{"formula": "diffusion of As along the Σ9 (221)[1-10] symmetric tilt grain boundary of fcc Cu", "xc": "DFT-r2SCAN", "remark": "this method missed its lab check", "Q = E_f + Em along [1-10] (E_f = 0 if no defect must form) [eV]": 0.89, "Q = E_f + Em along [11-4] (E_f = 0 if no defect must form) [eV]": 1.17, "minimum activation energy over directions, referenced to bulk diffusion [eV]": -0.75, "minimum Qgb plus segregation energy, relative to lattice diffusion [eV]": -1.20}
{"formula": "B diffusion in bulk bcc Mo", "xc": "DFT-PBEsol", "remark": "the same calculation in r2SCAN missed its lab check", "total activation energy for diffusion [eV]": 1.24}
{"formula": "H diffusion along the Σ5(310)[001] STGB in fcc Rh", "xc": "DFT-r2SCAN", "remark": "this method missed its lab check", "Q = E_f + Em along [001] (E_f = 0 if no defect must form) [eV]": 0.16, "Q = E_f + Em along [1-30] (E_f = 0 if no defect must form) [eV]": 0.10, "minimum activation energy over directions, referenced to bulk diffusion [eV]": -0.28, "minimum Qgb plus segregation energy, relative to lattice diffusion [eV]": -0.64}
{"formula": "O diffusion along the (10-12)[1-210] symmetric tilt grain boundary in hcp Ru", "xc": "RPBE", "remark": "the same calculation in r2SCAN missed its lab check", "Q = E_f + Em along [1-210] (E_f = 0 if no defect must form) [eV]": 0.77, "Q = E_f + Em along [10-1-1] (E_f = 0 if no defect must form) [eV]": 2.20, "minimum activation energy over directions, referenced to bulk diffusion [eV]": -0.21, "minimum Qgb plus segregation energy, relative to lattice diffusion [eV]": -1.40}
{"formula": "Al self-diffusion along the Σ13 (510)[001] symmetric tilt grain boundary in fcc Al", "xc": "DFT-PBEsol", "remark": "the same calculation in r2SCAN missed its lab check", "Q = E_f + Em along [001] (E_f = 0 if no defect must form) [eV]": 0.17, "Q = E_f + Em along [1-50] (E_f = 0 if no defect must form) [eV]": 1.00, "minimum activation energy over directions, referenced to bulk diffusion [eV]": -1.22}
{"formula": "Ag self-diffusion along the Σ17 (410)[001] symmetric tilt grain boundary in fcc Ag", "xc": "DFT-r2SCAN", "remark": "this method missed its lab check", "Q = E_f + Em along [001] (E_f = 0 if no defect must form) [eV]": 0.20, "Q = E_f + Em along [1-40] (E_f = 0 if no defect must form) [eV]": 0.77}
{"formula": "O diffusion along the coincidence interface of Rh(111) with two sheets of graphene", "case": "13:16 coincidence cell, 13.9° rotation, graphene strained -1.6% and -1.6%", "xc": "r2SCAN+rVV10", "remark": "the same calculation in r2SCAN missed its lab check; an idealized interface", "Q = E_f + Em along [-101] (E_f = 0 if no defect must form) [eV]": 0.82, "Q = E_f + Em along [1-21] (E_f = 0 if no defect must form) [eV]": 0.82, "minimum activation energy over directions, referenced to bulk diffusion [eV]": -0.73, "minimum Qgb plus segregation energy, relative to lattice diffusion [eV]": -3.75}
{"formula": "W self-diffusion in bulk bcc W", "xc": "DFT-r2SCAN", "remark": "this method missed its lab check", "total activation energy for diffusion [eV]": 5.49}
{"formula": "diffusion of Ga along the Σ9 (221)[1-10] symmetric tilt grain boundary of fcc Au", "xc": "DFT-PBEsol", "remark": "the same calculation in r2SCAN missed its lab check", "Q = E_f + Em along [1-10] (E_f = 0 if no defect must form) [eV]": 0.67, "Q = E_f + Em along [11-4] (E_f = 0 if no defect must form) [eV]": 0.99, "minimum activation energy over directions, referenced to bulk diffusion [eV]": -0.32, "minimum Qgb plus segregation energy, relative to lattice diffusion [eV]": -0.66}
{"formula": "Mo self-diffusion along the coincidence interface of Mo(001) with TiN(001)", "case": "surface cell ratio 8:9, misorientation 45°, ε1 = -0.7% and ε2 = -0.7% in TiN", "xc": "DFT-PBEsol", "remark": "the same calculation in r2SCAN missed its lab check; an idealized interface", "Q = E_f + Em along [010] (E_f = 0 if no defect must form) [eV]": 2.17, "Q = E_f + Em along [-100] (E_f = 0 if no defect must form) [eV]": 2.17, "minimum activation energy over directions, referenced to bulk diffusion [eV]": -2.05}
{"formula": "Rh self-diffusion along the coincidence interface of Rh(111) with N-terminated WC-type TaN(0001)", "case": "surface cell ratio 16:13, misorientation 13.9°, ε1 = 1.5% and ε2 = 1.5% in TaN", "xc": "RPBE", "remark": "the same calculation in r2SCAN missed its lab check; an idealized interface", "Q = E_f + Em along [-101] (E_f = 0 if no defect must form) [eV]": 1.50, "Q = E_f + Em along [1-21] (E_f = 0 if no defect must form) [eV]": 1.50}
{"formula": "H diffusion along the Rh(111)/N-terminated TiN(111) coincidence interface", "case": "surface cell ratio 16:13, misorientation 13.9°, ε1 = -0.4% and ε2 = -0.4% in TiN", "xc": "DFT-r2SCAN", "remark": "this method missed its lab check; an idealized interface", "Q = E_f + Em along [-101] (E_f = 0 if no defect must form) [eV]": 0.32, "Q = E_f + Em along [1-21] (E_f = 0 if no defect must form) [eV]": 0.32, "minimum activation energy over directions, referenced to bulk diffusion [eV]": -0.05, "minimum Qgb plus segregation energy, relative to lattice diffusion [eV]": -0.08}